When rock-salt Al0.67Sc0.33N with 6.25% of the cations replaced by Ca and 2.08% of the N atoms removed for charge neutrality (cell and ions relaxed to zero stress, single Al29Sc16Ca3N47 SQS cell) is calculated with r²SCAN (remark: not checked against measurements), the lattice constant a is 4.280 Å.

We ran transition-state theory on r2SCAN+rVV10 on H2 adsorbed on Si(100)-(2×1), with one H on each dimer atom, carrying the product of Mo(CO)6 → Mo(CO)5* + CO (at a gas pressure of 10 Pa, in a 1.18 nm² simulation cell) (remark: not checked against measurements) and found that its log10 of the equilibrium fractional coverage by the intact molecule, ignoring reactions (250 °C) is -7.1.

When the reaction H2 → H* + H* on bare Ru(0001) surface (1.01 nm² periodic slab model) is calculated with r2SCAN+rVV10 (remark: this method missed its lab check on barriers; the adsorbed molecule has a nearly broken bond), the activation barrier (from the adsorbed state) is 0.02 eV.

We ran r2SCAN on HSE06 geometries on V_N in sinoite (Si2N2O) (charge 0, spin 1/2, about C1 symmetry, nucleus: Si with 1 O at 1.62 Å and 2 N at 1.72 to 1.74 Å, with the most spin) (remark: a lower, rearranged state exists; the state is in doubt; the isotropic part lacks core polarization) and found that its isotropic ²⁹Si hyperfine coupling a is -694 MHz and its axial ²⁹Si hyperfine coupling b (A∥ = a + 2b) is -44.1 MHz.